Computed values

Q: What does DFT (r2SCAN) give for a N_O center (site 3 of 3) in BaI₂O₆ [C2/c, No. 15] (1 in 24)?
A: The substitutional energy is 4.80 eV.